Computed values

Compound; Symmetry; System; Theory; Remark; Result
VGdO₄; P4/nbm; -3% strain along the [110] axis, no transverse cell relaxation; PBEsol; -; "maximum site-projected spin moment 6.871 μB; strain energy E_s 7.201 meV atom⁻¹; axial stress under uniaxial loading (tensile positive) -6.679 GPa"
Cu2In4SbPSe4; C222; -; r²SCAN; without LO-TO splitting; ω_max(Γ) 308 1/cm